First-principles data

Formula	System	Theory	Remark	Result
bare Mo(110)	surface Mo atom (bonded to 10 Mo, and to Ti of the adsorbate; level with the adsorbate-free surface's top heavy atom) beside the adsorbed product of the step TiCl3* → TiCl2* + Cl* (earlier: TiCl4 dissociates at its bond to Cl), coverage 0.89 per nm²	RPBE ΔSCF on r²SCAN+rVV10 geometries	its lab check passed, but had no case like this; the product may have lower forms	Mo 3d5/2 XPS peak position on a Fermi-referenced binding-energy scale calibrated with one measured line 227.46 eV; molybdenum 3d5/2 core-electron binding energy shift (ΔCEBE) from the same level in the substrate -0.44 eV
hydroxylated α-cristobalite SiO₂(101) (single silanols, 4.9 OH/nm²)	Mo atom (in C12H31MoN4; bonded to 4 N, and to O of the surface) of the adsorbed product of the step O-H* + Mo(NtBu)2(NMe2)2 → O-Mo(NtBu)(NHtBu)(NMe2)2*, coverage 0.61 × 10¹⁴ cm⁻²	HSE06 ΔSCF on r²SCAN+rVV10 geometries	its lab check passed, but had no case like this; its calibration, in a metal, may not carry over; the product may have lower forms; functionals disagree widely; less sure for a transition metal in a compound	Mo 3d5/2 XPS peak position on a binding-energy scale zeroed at the adsorbate-free surface's vacuum level and calibrated with one measured line 237.02 eV